First-principles data

## polar Pca2₁ phase of ZrO2 with 12.5 cat.% Sc and 12.5 cat.% Ta, stress-free, one quasi-random Zr24Sc4Ta4O64 cell, uniform polarization reversal with oxygen crossing the cation planes, through Pbcm
LDA results
remark: not checked against measurements
transition-state energy for polarization switching, relative to the initial polar state: 126.9 meV per formula unit
energy of the switched state relative to the initial state, with the dopant sites unchanged: 0.2 meV per formula unit
half the switched polarization along c: 66.6 μC/cm2

## the aqueous cleavage of the Si-N bond of Si(OH)3-NH2 (a cluster model of silicon nitride) by acid hydrolysis with H3O⁺, 1 further explicit water, etchant at 1 mol/L, associative path
ωB97M-V/C-PCM//B3LYP-D4 results
remark: this method missed its lab check; the change with temperature is unreliable; with so few waters the separated reactants lie too high, so the etchant seems too reactive; ωB97M-V's Si-N barriers are far below those from measured etch rates
decadic logarithm of the Eyring–Polanyi rate per bond in s⁻¹ at 80 °C with etchant at 1 mol dm⁻³: 6.3
decadic logarithm of the Eyring–Polanyi rate per bond in s⁻¹ at 160 °C with etchant at 1 mol dm⁻³: 7.6

## wurtzite AlN with Mg on 4.17% of the cation sites and Hf on 4.17% of the cation sites, stress-free, one quasi-random Al44Mg2Hf2N48 cell
GGA-PBEsol results
remark: not checked against measurements
lattice constant a: 3.145 angstrom
c-axis lattice constant: 4.999 angstrom

## rhodium aluminide (RhAl) (Pm-3m, #221), Ru substituting for Rh
PBEsol + defect scattering theory results
remark: not checked against measurements
specific residual resistivity (dilute limit): 0.987 μΩ cm per at.%

## N on O's site in amorphous InGaZnO4 of low density (5.24 g/cm³), at an O site originally bonded to Ga at 1.91 Å, Zn at 1.95 Å, In at 2.17 Å
HSE06 (relaxed in HSE06) results
remark: a learned potential made the glass; not checked against measurements, and a related check on crystals missed; one site in one model
donor ionization energy (1+/0): 1.83 eV
(0/1−) acceptor level below the conduction band: 1.15 eV
(1+/1−) transition level above the valence band: 1.24 eV
(1+/0) donor level above the valence band: 0.90 eV
acceptor ionization energy (0/1−): 1.58 eV

## YH(NH2)⁺ + H + 2e⁻ channel in electron ionization of gaseous YH2(NH2)
B2GP-PLYP-D3(BJ)//ωB97X-D3(BJ) results
remark: not checked against measurements
0 K thermochemical limit for the reaction: 8.74 eV

## Si(100)-(2×1), with one H on each dimer atom, reaction RuCpEt(CO)2 → Ru(C5H5)Et(CO)* + CO (RuCpEt(CO)2 = dicarbonyl(cyclopentadienyl)(ethyl)ruthenium), 1.18 nm² cell
rev-vdW-DF2//r²SCAN+rVV10 results
remark: r2SCAN+rVV10 missed its lab check on barriers; a lower path may exist
transition-state energy relative to the adsorbed state: 2.20 eV
ΔE‡ relative to the separated reactants: 1.72 eV

## free-standing (100) slab of polar orthorhombic (Pca21) Hf0.5Zr0.5O2 with 6 cation layers, polar axis c, Hf and Zr in alternate planes, 1×2 cell, bare, doped with 1 Sr for Hf and 1 O vacancy per 51 Å² cell, dopants in the second cation layer at the face with the lower vacuum level before doping
r²SCAN+rVV10 results
remark: this method missed its lab check; includes a lasting rearrangement of the host
segregation energy from the film's middle (negative if favorable): -0.680 eV per Sr

## GeTe (R3m), (11-20) surface, polar rhombohedral structure, 16.8 Å slab, with a stepped cut in a cell of 6.08 × 8.81 Å at 94°, for the Ge atom 0.27 Å below the outermost atom
r²SCAN results
Bader charge: 0.39 e
closest Ge-Te contact: 2.72 angstrom

## clean monoclinic HfO2(-111) slab, surface Hf atom (bonded to 6 O, and to O of the adsorbate; 1.4 Å below the adsorbate-free surface's top heavy atom; one of 2 alike) beside reacted acetic acid (split into C2H3O2 (on Hf) and H (on O)), coverage 0.76 per nm²
r²SCAN on r²SCAN+rVV10 geometries results
remark: other products may be lower
Hf Bader charge (ground state): 2.65 e
Bader charge on Hf in the core-hole state, including the charge of the hole: 2.79 e
initial-state ΔBE(Hf 4f7/2) range across like atoms (max − min): 0.19 eV

## gas-phase reaction [AlH2I]2 → 2 AlH2I
ωB97M-V//PBE0-D3(BJ) results
remark: not checked against measurements
reaction enthalpy for dissociation at 298 K: 118.1 kJ mol⁻¹
reaction free energy at 298 K and 1 bar: 68 kJ mol⁻¹
reaction free energy at 500 K and 1 bar: 32 kJ mol⁻¹
reaction free energy at 700 K and 1 bar: -4 kJ mol⁻¹

## aqueous-phase reaction between CH3C(O)OOH and SiH2F2 forming CH3COOH and SiHF2(OH), undissociated molecules at 1 mol/L in pure water, no explicit solvent
LC-ωPBE-D3(BJ)/SMD//B3LYP-D4 results
remark: checked against only a few measurements
reaction free energy at 25 °C: -458.4 kJ mol⁻¹

## β-Si3N4(0001) (6.0 NH2/nm², 6.0 NH/nm²), surface N atom (bonded to H and Si, and to Hf of the adsorbate; level with the adsorbate-free surface's top heavy atom) beside the adsorbed product of the step N-H* + N-Hf(NH2)3* → (N)2Hf(NH2)2* + NH3 (earlier: HfCl4 binds at N-H and loses Cl as HCl, then NH3 replaces the grafted group's Cl with NH2, releasing HCl (three times)), coverage 0.67 per nm²
r²SCAN ΔSCF on r²SCAN+rVV10 geometries results
remark: its lab check passed, but had no case like this; the product may have lower forms
N 1s BE (vs. E_vac of the adsorbate-free surface, one-point calibration to experiment): 400.66 eV
N 1s binding energy shift relative to the substrate peak: 0.24 eV
N 1s XPS shift due to initial-state effects, measured from the substrate's own peak: 0.03 eV
N 1s core-level shift from the substrate line (final-state part only): 0.21 eV

## gaseous LuH3, name: lutetium trihydride
ωB97X-D3(BJ) results
ω_harm (mode 1 of 6, numbered by increasing wavenumber): 149 cm⁻¹
ω_harm (mode 2 of 6, numbered by increasing wavenumber): 567 cm⁻¹
ω_harm (mode 3 of 6, numbered by increasing wavenumber): 567 cm⁻¹
ω_harm (mode 4 of 6, numbered by increasing wavenumber): 1507 cm⁻¹
ω_harm (mode 5 of 6, numbered by increasing wavenumber): 1508 cm⁻¹
ω_harm (mode 6 of 6, numbered by increasing wavenumber): 1578 cm⁻¹

## alpha-quartz silica, interstitial Fe atom, net spin 3 μB at charge +1 and 4 μB at charge 0, in a metastable form at charge 0
HSE results
remark: from an extrapolated curve; such values missed their lab check
relaxation energy in charge state 0, from the equilibrium geometry of charge state +1: 2.21 eV
dimensionless Huang–Rhys coupling constant S for the defect relaxing in charge state 0 from its charge +1 geometry: 66

## the reaction Rh(acac)(CO)2* → Rh(CH3C(O)CHC(CH2)O)(CO)2* + H* on Rh(111) precovered with 5.1 H per nm², 1.57 nm² cell, acac: acetylacetonate
rev-vdW-DF2 results
carbon-hydrogen distance in the activated complex (bond being broken): 1.42 angstrom
magnitude of the imaginary vibrational wavenumber at the saddle point, slab kept rigid: 720 cm⁻¹
net QTAIM charge on the adsorbate in the transition state: -0.34 e
zero-point energy contribution to the forward activation barrier: -0.16 eV

## rutile-type TiO2 with 2 Si substituted for Ti per 8 formula units, one quasi-random cell, stress-free, space group Cm, the ideal rutile cell's axes a ≤ b
r²SCAN+rVV10 results
remark: not checked against measurements; the cell is polar, so this may be a frozen ferroelectric's response; undoped rutile TiO2 comes out much too soft; includes local shifts around the defects
point-charge polarization with formal ionic charges: 4.1 μC/cm2

## Ir(CH2CHCH2)(CH2CHCH) adsorbed on Si-terminated IrSi(011) (axes b < a < c)
rev-vdW-DF2 results
shortest interfacial Ir–Si bond, adsorbate Ir to surface Si: 2.42 angstrom
nearest-neighbour distance from adsorbate Ir to surface Ir: 2.82 angstrom
shortest interfacial C–Si bond, adsorbate C to surface Si: 1.90 angstrom
shortest interfacial C–Ir bond, adsorbate C to surface Ir: 2.19 angstrom
longest Ir-C bond length in the adsorbate: 2.32 angstrom
maximum C-C bond length within the adsorbate: 1.53 angstrom

## 3C-SiC (F-43m), Ge migration by the interstitial mechanism, path: the lowest for long-range travel, charge 0
DD-r²SCAN results
remark: not checked against measurements
migration barrier: 2.11 eV

## Na interstitial in a-Ru37Ta37N26, relaxed from the largest voids, mean over sites
r²SCAN results
remark: this method missed its lab check; a learned potential made the glass; single hops understate the barrier to diffusion
migration barrier of the lowest-energy single hop, relative to its starting site: 2.30 eV
solution energy at the saddle point of the lowest-barrier hop, relative to bulk Na: 3.71 eV

## SiMe3(NHSiMe3) adsorbed on fluorinated monoclinic ZrO2(-111), with 18.0 F per nm², coverage 0.75 per nm², intact
r²SCAN+rVV10 results
remark: the surface is metastable, as it has a lower form; a bond of the surface opens
closest bonding distance of adsorbate N to surface Zr: 2.31 angstrom
largest Δr(Si–N) upon adsorption: 0.135 angstrom
largest Δr(Si–C) upon adsorption: -0.025 angstrom
largest Δr(N–H) upon adsorption: 0.017 angstrom

## gaseous BEt2Cl, name: chlorodiethylborane
ωB97M-V//ωB97X-D3(BJ) results
energy of the relaxed cation relative to the cation at the neutral geometry: -0.56 eV

## polar orthorhombic (Pca21) ZrO2 with Te on 12.5% of the cation sites, stress-free, one quasi-random Zr28Te4O64 cell, uniform polarization reversal with the polar and spacer layers swapping roles
GGA-PBEsol results
remark: the same calculation in r2SCAN+rVV10 missed its lab check; real films switch at far lower fields
homogeneous-switching coercive field from the path's steepest slope, forward: 21.2 MV/cm
intrinsic switching field from the maximum slope of the energy path, backward: 18.6 MV/cm

## atomic F adsorbed on chlorinated rutile TiO2(110), with 2.6 terminal Cl and 2.6 bridging Cl per nm², coverage 0.87 per nm²
r²SCAN+rVV10 results
remark: a bond of the surface opens
closest bonding distance of adsorbate F to surface Ti: 1.95 angstrom